{"formula": "Ca₂Ir₂Zn₃Sn", "sg": "Cm, No. 8", "xc": "r2SCAN", "absorption of a small sphere in water (400 to 700 nm) [μm²/μm³]": 20, "absorption of a small sphere in water (700 to 1350 nm) [μm²/μm³]": 5.6}